Computed values

crystal	symmetry	theory	remark	ΔH_f [eV/atom]
IrSn	R-3m, no. 166	WC	doubtful: it includes the strain energy of another functional's geometry	0.07
CaPbTi2O6	Amm2	MACE-MPA-0 (machine-learned potential)	-	-2.86
PbHg2Te3	P-3m1	MACE-MPA-0 (machine-learned potential)	-	-0.15
CoAsS	P21/c	r²SCAN	-	-0.50
RuPtAl2	P4/mmm	PET-OMat-S (machine-learned potential)	-	-0.92
Ti2WP2	P4/mbm	HSE	-	-0.96
Zr3CrSi4C8	P1, no. 1	TM	doubtful: it includes the strain energy of another functional's geometry	0.00
Pt3PdNi4	Pmm2, no. 25	HSE	doubtful	-0.22
Ba3SrZn3Cl14	P31m, no. 157	r²SCAN	-	-2.23
Ti2Pt3S3Se7	P3m1, no. 156	TM	doubtful: it includes the strain energy of another functional's geometry	-0.70
La8P3NS3	R-3m, no. 166	GGA-PBEsol	-	-1.70
V2Se3	R-3c, no. 167	r²SCAN	not the ground state; doubtful	-0.75